Calculated properties

vanadium tungsten nitride (V₃W₃N₄) (P4mm) / v2-sregTM / electronic density of states near the Fermi level (within about 0.4 eV) 0.488 states/eV per atom
Hf₄ZnC₂Sb (P6̄m2), Ta_{Hf} center (site 1 of 2), 1 in 16 / AM05 / electronic density of states near the Fermi level (within about 0.4 eV) 0.474 states/eV per atom
lead tin selenide (Pb₄SnSe₅) (C2/m), (100) face, 6.2 Å film / r²SCAN / surface energy γ 0.44 J/m²
lanthanum gold germanide (LaAuGe), (112̄0) surface slab, about 9 Å thick (on the ordered crystal's own axes) / HSE / calculated band gap 0.00 eV
Fe₂CoNi₃ intermetallic (Cmmm), neutral Co_{Ni} center (next to 2 Co, 6 Fe and 4 Ni), 36-atom cell, from the pure elements / PET-OMat-S (machine-learned potential) / formation enthalpy 0.15 eV
yttrium palladium gold boride (YPd₃AuB) (P3̄1m), neutral Pd_{Y} center (18-fold site), 36-atom cell, from the pure elements / HSE (remark: doubtful: it includes the strain energy of another functional's geometry) / formation enthalpy 2.24 eV
copper(II) aluminate spinel / r²SCAN / electronic density of states near the Fermi level (within about 0.4 eV) 0.425 states/eV per atom / spin polarization ratio near the Fermi energy -96.51 % / max. atomic spin moment m_s 0.666 μ_B
V₅W₃Sn intermetallic (Imm2) / GGA-PBEsol / electronic density of states near the Fermi level (within about 0.4 eV) 0.986 states/eV per atom / excess enthalpy over a mechanical mixture of I4/mmm V₈Sn and I4/mmm W₈Sn 1.822 meV atom⁻¹
NaBGeO4 (I-4), (100) surface, 7.2 Å film / LAK / electron affinity (EA) 1.77 eV
Ag₃InGa₃ intermetallic (P6₃/mmc) / GGA-PBEsol / electronic density of states near the Fermi level (within about 0.4 eV) 0.406 states/eV per atom
wurtzite-stannite Cu₂CdSiS₄, Ta_{Cu} center, 1 in 8 / SevenNet-0 (machine-learned potential) / substitution energy E_sub 1.45 eV
Sb₅Se₅S₂ (C2/m), (100) face, 6.6 Å film / DFT-LDA (remark: doubtful) / electronic density of states near the Fermi level (within about 0.2 eV) 0.257 states/eV per atom
nickel copper germanide (Ni₆CuGe) (P6̄m2), neutral Heᵢ center, 24-atom cell, from the pure elements / GGA-PBEsol / formation enthalpy 4.37 eV
Sc₄PtAu₂Zn intermetallic (R3̄m), (112̄0) face, 11.7 Å film / r²SCAN / electronic density of states near the Fermi level (within about 0.2 eV) 0.698 states/eV per atom
Ca3MgS3O (Amm2) / mBJ / calculated band gap 4.07 eV
SrAu₂In intermetallic (P6₃/mmc), (101̄0) face, 8.3 Å film / r²SCAN / electronic density of states near the Fermi level (within about 0.2 eV) 0.594 states/eV per atom
lanthanum palladium gold germanide (La₂PdAu₃Ge₄) (P4̄m2), In_{Ge} center (site 2 of 3), 1 in 16 / r2SCAN+SOC / electronic density of states near the Fermi level (within about 0.4 eV) 0.411 states/eV per atom
strontium zinc fluoride (SrZnF₅) (C2/c), K_{Sr} center, 1 in 4 / r²SCAN / lattice parameter a 9.378 Å / b 6.593 Å / cell length c 8.028 Å / average of the 7 shortest interatomic distances from the doping site 2.587 Å / per-atom volume change ΔV/V_0 1.367 %
Li5CuO4 (P-1), (100) surface, 6.6 Å film / GGA-PBEsol / electron affinity (EA) 3.01 eV
tungsten vanadium sulfide (WVS₄) (Cm), two-dimensional structure, 2 layers / r2SCAN+D3(BJ) / electronic density of states near the Fermi level (within about 0.2 eV) 0.440 states/eV per atom
zirconium titanium carbide (Zr₂Ti₃C₅) (R3̄m), neutral V_{Ti} center (site 2 of 2), 40-atom cell / HSE / electronic density of states near the Fermi level (within about 0.4 eV) 0.198 states/eV per atom
La₅Ge₂Sb (Fmmm), In_{Ge} center (site 2 of 2), 1 in 8 / DFT-LDA / electronic density of states near the Fermi level (within about 0.4 eV) 1.089 states/eV per atom
GeSiN2O (Pc), C substituting for N (site 1 of 4), 1 in 16 / GGA-PBEsol / net spin magnetisation per cell 1 μ_B / max. atomic spin moment m_s 0.438 μ_B
HfZr₃CN₃ (P4mm), (110) face, 4.6 Å film / HSE / calculated band gap 0.00 eV